SnGe<sub>5</sub>Se<sub>5</sub>Te (space group P3m1) by HSE06 (remark: without LO-TO splitting) => highest zone-center phonon 207 cm-1
double perovskite LiBa<sub>2</sub>O<sub>6</sub>I by PBEsol (remark: without LO-TO splitting) => highest zone-center phonon 681 cm-1
CsRbK<sub>2</sub>Cl<sub>4</sub> (space group P2/m) by BEEF-vdW => electron effective mass 0.46 m_e
ZnSnTeO<sub>6</sub> (space group P312) by PBEsol => elastic Debye temperature 400.8 K
Ta2WAl (space group Fm-3m) by rev-vdW-DF2 => density of states within about 0.2 eV of the Fermi level 1.129 states/eV per atom, mean Fermi velocity 2.701 10⁵ m/s
Ca<sub>2</sub>Au<sub>2</sub>PSb (space group P3m1), at 4 GPa by r2SCAN (remark: without LO-TO splitting) => highest zone-center phonon 229 cm-1
SnSi<sub>2</sub>Ge (space group Imm2) by HSE06 => theoretical band gap 0.48 eV
YNbO<sub>4</sub> (space group I4<sub>1</sub>/amd), +1.5% shear strain between [100] and [001] by PET-OMAD-S+D3(BJ) (machine-learned potential) => energy relative to the unstrained cell 0.319 meV/atom, shear stress 0.470 GPa
HfCl<sub>2</sub>IBr (space group Pc) by r²SCAN+rVV10 => volume 32.4 Å³/atom
V<sub>2</sub>MoAu (space group P4/mmm) by HSE06 => formation energy 0.00 eV/atom
Sr<sub>4</sub>MnCuO<sub>6</sub> (space group C2/m) by r²SCAN+rVV10 => theoretical band gap 0.00 eV
LaHg3Si (space group Fmm2) by r2SCAN => lattice constant a 6.381 Å, lattice constant b 6.410 Å, lattice constant c 11.57 Å, density 10.79 g/cm³, mean distance to the nearest neighbour 2.769 Å, mean distance from Hg to its 4 nearest neighbours 2.790 Å
SrZnSb (space group P6<sub>3</sub>/mmc) by r2SCAN => volume 27.7 Å³/atom
NaLiTeO<sub>4</sub> (space group I-4), +1.6% uniaxial strain along [110] by r2SCAN (remark: without LO-TO splitting) => highest zone-center phonon 795 cm-1
MgCaTe2 (space group P4/mmm) by mTASK => electron effective mass 0.27 m_e
TiPdGe (space group F-43m) by PET-OMat-S (machine-learned potential) => lowest optical phonon at the zone centre (negative if imaginary) 202.6 cm⁻¹, mean lattice thermal conductivity at 300 K 23.40 W/(m K), mean lattice thermal conductivity at 300 K with a single isotope of each element 25.18 W/(m K)